First-principles data

reconstructed variant of F-bearing amorphous SiO2, one impact of a neutral 25 eV Xe atom, incident along the normal, on a line that passes 0.56 Å from F 1.4 Å below the top and 0.92 Å from Si 2.3 Å below the top, slab at 0 K / r2SCAN molecular dynamics (remark: not checked against measurements; the slab is thin for this impact; one trajectory, not a mean; a learned potential made the glass) / Xe reflection angle (from the surface normal) 15 degrees / scattering angle θ of reflected xenon (from the direction of incidence) 165 degrees